DFT results

[r2SCAN+rVV10] wurtzite ZnO with Y on 8.33% of the cation sites and compensating vacancies on 4.17% of the cation sites, stress-free, one quasi-random Zn42Y4O48 cell: average length of bonds to Y = 2.210 Å, average length of bonds to O = 1.980 Å